Computed values

With rev-vdW-DF2, we obtain for the reaction cyclo[CH(SiCl3)CHCHCHCH]* → cyclo[CH(SiCl2)CHCHCHCH]* + Cl* on Si/Ti-terminated Ti5Si3(0001) (remark: this method missed its lab check; the program warned about an electronic state) an energy barrier for the surface reaction from the adsorbed initial state of 0.49 eV and an ETS − E(gas-phase reactant) of -1.81 eV.
With RPBE//rev-vdW-DF2, we obtain for H abstraction from the hfac ligand, Ir(hfac)(CO)2* → Ir(CF3C(O)CC(CF3)O)(CO)2* + H*, on Al-covered Ir(211) (4.4 nm⁻²) (1.82 nm² cell, hfac: hexafluoroacetylacetonate) (remark: it may split as it lands; the barrier may be too high, as the path starts above the reactants' lowest state) an energy barrier for the surface reaction from the adsorbed initial state of 2.26 eV.
Calculations on the decomposition of surface-bound N2O to surface-bound NO and N on Mo(110) with 2.7 coadsorbed CH2CHCH2 per nm² (1.12 nm² cell) with RPBE//rev-vdW-DF2 (remark: an adsorbed state may be short-lived; it may split as it lands) yield an energy barrier for the surface reaction from the adsorbed initial state of 0.45 eV.
Calculations on HCl dissociation (HCl* → Cl* + H*) on IrSi(011) (b < a < c), Si terminated, at a F precoverage of 12.7 per nm² (1.57 nm² cell) with RPBE//rev-vdW-DF2 (remark: the surface itself rearranges; the layer rearranges into a lower form than its reference; the layer has a lower arrangement that the search missed; counts from the reactant's rearranged layer; the search may have missed a lower arrangement of the layer; may include a further rebuilding of the surface; the layer is metastable; only an estimate, as no saddle converged) yield an energy barrier for the surface reaction from the adsorbed initial state of 0.66 eV.
With RPBE//rev-vdW-DF2, we obtain for the decomposition of SiH3Cl* to SiH2Cl* + H* over silicon-terminated tetragonal MoSi2(112) with preadsorbed chlorine (8.1 atoms/nm²) (1.24 nm² cell) (remark: the surface itself rearranges; the layer has a lower arrangement that the search missed; the layer rearranges into a higher form than its reference, and a lower one may exist; may include a further rebuilding of the surface; the reactant is unbound in this method, so this means little) an energy barrier for the surface reaction from the adsorbed initial state of 2.35 eV.
With RPBE//rev-vdW-DF2, we obtain for the reaction Ru(cymene)(tmm)* → Ru(tmm)* + cymene* on Ru(0001) precovered with 5.0 H per nm² (1.59 nm² cell, cymene: p-cymene, tmm: trimethylenemethane) (remark: the search may have missed a lower arrangement of the layer; the saddle is mainly another motion than the bond's breaking; the reactant is unbound in this method, so this means little) an energy barrier for the surface reaction from the adsorbed initial state of 0.76 eV.
Calculations on H2O2(ads) → OOH(ads) + H(ads) on acetylacetonate-covered Rh(111) (1.9 ligands/nm²) (1.57 nm² cell, acac: acetylacetonate) with rev-vdW-DF2 (remark: this method missed its lab check on clean surfaces' barriers; an adsorbed state may be short-lived; only an estimate, as no saddle converged; a reactant or product has no intact minimum; further bonds break past the saddle) yield an energy barrier for the surface reaction from the adsorbed initial state of 0.55 eV.
With RPBE//rev-vdW-DF2, we obtain for H elimination from cyclo[C(CH3)CH2CH2CH2CH2]* to cyclo[C(CH3)CH2CH2CH2CH]* + H* on HfSi(210) with Si termination (axes b < c < a) an energy barrier for the surface reaction from the adsorbed initial state of 0.48 eV.
Calculations on the reaction Si3H8* → SiH3SiHSiH3* + H* on Ru/Si-terminated CsCl-type RuSi(110) precovered with 2.1 tmm per nm² (0.97 nm² cell, tmm: trimethylenemethane) with r2SCAN+rVV10//rev-vdW-DF2 (remark: the same calculation in rev-vdW-DF2 missed its lab check on clean surfaces' barriers; an adsorbate has partly split; it may split as it lands; the barrier may be far too high, as the path may not begin at the reactant's lowest pose) yield an energy barrier for the surface reaction from the adsorbed initial state of 1.49 eV.
Calculations on the elementary step CH2C(CH2)NCHC* → CH2C(CH2)N* + CHC* over the Si termination of NiSi2(111) covered by an additional 15.6 Si atoms per nm² (1.15 nm² cell) with rev-vdW-DF2 (remark: this method missed its lab check on clean surfaces' barriers; the surface itself rearranges; the barrier may be too high, as the path starts above the reactants' lowest state) yield an energy barrier for the surface reaction from the adsorbed initial state of 1.37 eV.
Calculations on Ta(N(CH3)2)4(NH3)* → Ta(N(CH3)2)3(NH3)* + N(CH3)2* over N-terminated ε-TaN(10-11) with optB88-vdW//rev-vdW-DF2 (remark: the same calculation in rev-vdW-DF2 missed its lab check) yield an energy barrier for the surface reaction from the adsorbed initial state of 0.31 eV.
With rev-vdW-DF2, we obtain for Al–ligand bond cleavage on Al-terminated NiAl(100) (Al(N(CH3)2)Cl* → AlCl* + N(CH3)2*) (remark: this method missed its lab check) an energy barrier for the surface reaction from the adsorbed initial state of 0.85 eV.
Calculations on cleavage of Zr(C2H5)Cl3* into Zr(C2H4)Cl3* + H* on a D0₂₃ ZrAl3(110) slab terminated by Al with r2SCAN+rVV10//rev-vdW-DF2 (remark: the same calculation in rev-vdW-DF2 missed its lab check; the barrier may be too low, as DFT didn't follow the whole path) yield an energy barrier for the surface reaction from the adsorbed initial state of 0.68 eV.
Calculations on CH3OH(ads) → CH3O(ads) + H(ads) on RuAl(110) with mixed Al/Ru termination with rev-vdW-DF2 (remark: this method missed its lab check) yield an energy barrier for the surface reaction from the adsorbed initial state of 0.53 eV and an ETS − E(gas-phase reactant) of -0.16 eV.
With r2SCAN+rVV10//rev-vdW-DF2, we obtain for the reaction Ti(CH3)Cl3* → Ti(CH2)Cl3* + H* on Al-terminated Al3Ti(110) precovered with 17.1 H per nm² (1.4 nm² cell) (remark: the same calculation in rev-vdW-DF2 missed its lab check on clean surfaces' barriers; the search may have missed a lower arrangement of the layer; a lower path may have been missed) an energy barrier for the surface reaction from the adsorbed initial state of 1.24 eV.
With optB88-vdW//rev-vdW-DF2, we obtain for the elementary step *CH3CH2CH2CH2 → *CH3CH2CH2CH + *H on the Si/Ti-terminated (131) facet of TiSi2 (C54 structure, a < b < c) (remark: the same calculation in rev-vdW-DF2 missed its lab check) an energy barrier for the surface reaction from the adsorbed initial state of 0.82 eV.
Calculations on the reaction Al(N(CH3)2)(Cp)* → Al(N(CH3)2)* + (Cp)* on Al-terminated Ni2Al3(10-11) with RPBE//rev-vdW-DF2 yield an energy barrier for the surface reaction from the adsorbed initial state of 0.54 eV.
With rev-vdW-DF2, we obtain for the reaction Mo(CO)6* → Mo(CO)5* + CO* on Mo/N-terminated β-Mo2N(001) (remark: this method missed its lab check; only an estimate, as no saddle converged) an energy barrier for the surface reaction from the adsorbed initial state of 0.35 eV and an ETS − E(gas-phase reactant) of -3.16 eV.
Calculations on the reaction Al(iPr-amd)(CH3)2* → Al(iPr-amd)(CH3)* + CH3* on Al/Cu-terminated η2-CuAl(001) (axes b < c < a) (iPr-amd: N,N'-diisopropylacetamidinate) with RPBE//rev-vdW-DF2 (remark: the reactant is unbound in this method, so this means little; the top lies below the separated reactants or products) yield an energy barrier for the surface reaction from the adsorbed initial state of -0.33 eV.
With rev-vdW-DF2, we obtain for the dissociation SiH2I2* → SiH2I* + I* on the Ni-terminated δ-Ni2Si(100) surface (axis setting b < a < c) precovered with 22.9 Ni atoms per nm² (1.05 nm² cell) (remark: this method missed its lab check on clean surfaces' barriers; it may split as it lands; the saddle is mainly another motion than the bond's breaking; further bonds break past the saddle) an energy barrier for the surface reaction from the adsorbed initial state of 0.05 eV.
With rev-vdW-DF2, we obtain for the reaction RhCl(CO)2* → RhCl(CO)* + CO* on Al/Rh-terminated RhAl(110) precovered with 4.0 C2H5 per nm² (1.01 nm² cell) (remark: this method missed its lab check on clean surfaces' barriers) an energy barrier for the surface reaction from the adsorbed initial state of 0.23 eV, an ETS − E(gas-phase reactant) of -2.81 eV and a transition-state destabilization relative to the clean surface, both energies referenced to the gas (positive = less stable) of 0.34 eV.
With optB88-vdW//rev-vdW-DF2, we obtain for SiH2Cl2(ads) → SiH2Cl(ads) + Cl(ads) on iPr-amd-precovered (1.3 nm⁻²) Ni/Si-terminated NiSi(111) (1.54 nm² cell, iPr-amd: N,N'-diisopropylacetamidinate) (remark: the same calculation in rev-vdW-DF2 missed its lab check on clean surfaces' barriers) an energy barrier for the surface reaction from the adsorbed initial state of 0.60 eV, a reverse activation barrier from the separately adsorbed products of 1.72 eV and an ETS − E(gas-phase reactant) of -0.08 eV.
With optB88-vdW//rev-vdW-DF2, we obtain for Co(CH2CHCH2)(CO)3* ⟶ Co(CO)3* + CH2CHCH2* on Co/Si-terminated CoSi(100) with an Cl areal density of 6.4 atoms per nm² (1.56 nm² cell) (remark: the same calculation in rev-vdW-DF2 missed its lab check on clean surfaces' barriers; the surface itself rearranges; the layer rearranges into a higher form than its reference, and a lower one may exist; only an estimate, as no saddle converged) an energy barrier for the surface reaction from the adsorbed initial state of 1.66 eV, an ETS − E(gas-phase reactant) of 0.97 eV and a transition-state destabilization relative to the clean surface, both energies referenced to the gas (positive = less stable) of 1.81 eV.
With r2SCAN+rVV10//rev-vdW-DF2, we obtain for the reaction C2H4* → 2 CH2* on Hf/N-terminated HfN(100) (remark: the same calculation in rev-vdW-DF2 missed its lab check) an energy barrier for the surface reaction from the adsorbed initial state of 1.66 eV and an ETS − E(gas-phase reactant) of 0.20 eV.